When ZrN(100) slab, initially bare, with O surface coverage of 4.8 atoms per square nanometre (0.84 nm² cell) is calculated with r2SCAN+rVV10 (remark: a rebuilt layer, which a real surface needn't reach), the number of broken back bonds in the cell is 12. We ran r2SCAN+rVV10 on 4H polytype SiC(11-20), adsorbed I coverage 7.5 nm⁻² on the initially clean surface (1.07 nm² cell) and found that its number of broken back bonds in the cell is 0. We ran r2SCAN+rVV10 on an initially bare amorphous Al2O3 slab with 0.9 O/nm² removed and 2 Br added in place of each (1.11 nm² cell) (remark: a rebuilt layer, which a real surface needn't reach; one patch of a glass that a learned potential made) and found that its number of broken back bonds in the cell is 1. We ran r2SCAN+rVV10 on initially bare anatase TiO2(001), after replacing 7.0 O per nm² by 2 Br each (1.28 nm² cell) (remark: a rebuilt layer, which a real surface needn't reach; the starting surface has a lower form) and found that its number of broken back bonds in the cell is 2. When diamond(100)-(2×1), with one H on each dimer atom, after replacing 1.0 H per nm² by Cl (1.01 nm² cell) is calculated with r2SCAN+rVV10, the number of broken back bonds in the cell is 0. We ran r2SCAN+rVV10 on initially bare Ag(100), after adsorbing 12.0 O per nm² (1.33 nm² cell) (remark: a rebuilt layer, which a real surface needn't reach) and found that its number of broken back bonds in the cell is 35. When a reconstructed hydroxylated tetragonal SrTiO3(001), SrO-terminated, with OH bridging two Sr and lattice OH, after replacing 5.0 OH per nm² by F (1.21 nm² cell) is calculated with r2SCAN+rVV10, the number of broken back bonds in the cell is 0. We ran r2SCAN+rVV10 on I-covered Rh(111) at a coverage of 4.0 I atoms/nm², starting from the clean surface (0.75 nm² cell) (remark: r2SCAN+rVV10's magnetism here may be an artefact) and found that its number of broken back bonds in the cell is 0. When the (10-10) surface of GaN, capped with one F per top-layer Ga and one H per top-layer N, after removal of 2.0 N per nm² with 3 F put in place of each (0.99 nm² cell) is calculated with r2SCAN+rVV10 (remark: a rebuilt layer, which a real surface needn't reach), the number of broken back bonds in the cell is 1.